Crystal & System & Theory & Remark & Result \\
\hline
α-cristobalite SiO$_2$(101) slab with 4.9 single Si–OH groups per square nanometer of surface & reaction In-O-H* + Zr(NMe2)4 → In-O-Zr(NMe2)3* + HNMe2 (next cycle's ligand exchange; following O-H* + InMe3 → O-InMe2* + CH4 and then O-InMe2* + H2O → O-InMe(OH)* + CH4 and then O-InMe(OH)* + H2O → O-In(OH)2* + CH4; the grafted In is bonded to one O and one OH of the surface), in-plane supercell area of 1.63 nm² & r2SCAN+rVV10 & the starting surface has a lower form; charges from the smooth valence density & net Bader charge of the reacting O at the TS -1.32 e; net Bader charge of the reacting H at the TS 0.60 e; net Bader charge of the reacting Zr at the TS 2.39 e; net Bader charge of the reacting N at the TS -1.28 e \\
chlorinated (0001) surface of α-Al$_2$O$_3$ bearing 5.1 terminal chlorine atoms and 5.1 bridging OH groups per square nanometer & etch step *AlCl + HCl(g) → *AlCl-Cl + H (on 1 O) (HCl splitting its H-Cl bond), simulation cell of 1.37 nm² & r2SCAN+rVV10 & charges from the smooth valence density & Bader charge on the reacting O in the TS -1.56 e; Bader charge on the reacting Al in the TS 2.46 e; Bader charge on the reacting Cl in the TS -0.55 e; Bader charge on the reacting H in the TS 0.47 e \\